Computed values

Q: What does HSE06 give for Mg2Cd5Te7 (R3m)?
A: The ΔH_f is -0.7 eV per atom.

Task: estimate the PBEsol+DMFT result for RhNaF6 (R-3) (-2.4% biaxial strain in the (0001) plane).
Answer: largest screened d-shell local moment in the paramagnetic phase 1.677 Bohr magnetons and largest instantaneous d-electron local moment 2.037 Bohr magnetons

Task: estimate the PBEsol result for Sn2Au2InCu (R3m).
Answer: computed energy band gap 0.0 eV

Q: What does r2SCAN+SOC give for ZrTaAg (P4/nmm)?
A: The density of states within about 0.4 eV of the Fermi energy is 0.830 states/eV per atom.

Q: What does PBEsol give for NbRhCo2Ni2 (Imm2)?
A: The ΔH_f is -0.2 eV per atom.

Task: estimate the LDA result for Al4Ga2Sb5As (R3).
Answer: harmonic mean of the directional hole effective masses 0.163 mₑ and E_mix (ref. Al2GaSb3 and Al2GaAs3, both R3) 0.037 meV atom⁻¹

Task: estimate the HSE06 result for AlNi2Mg (P4/mmm) (+1.5% uniaxial strain along [110]).
Answer: density of states within about 0.2 eV of the Fermi energy 0.252 states/eV per atom, average Fermi velocity 10.47 10⁵ m/s, energy relative to the unstrained structure 1.787 meV atom⁻¹ and σ (uniaxial, tension positive) 2.461 GPa

Q: What does LDA give for Cu3AlNi2 (P3m1)?
A: The density of states within about 0.2 eV of the Fermi energy is 0.705 states/eV per atom, the spin polarization ratio near the Fermi energy is -14.60 % and the largest on-site spin moment is 0.173 Bohr magnetons.